Computed values

According to r²SCAN on HSE06 geometries, F on C's site next to a vacancy of Si in 4H-SiC [P63mc] (4H polytype, charge -2, spin 1/2, on the hexagonal site of Si and the quasi-cubic site of C, about C1 symmetry, nucleus: F with 1 Si at 1.63 Å, part of the defect, 2.75 Å from the atom with the most spin) (remark: in a test radical the isotropic part was over 25% off the all-electron value) has an isotropic ¹⁹F hyperfine coupling a of 36.8 MHz and an axial ¹⁹F hyperfine coupling b (A∥ = a + 2b) of 13.2 MHz.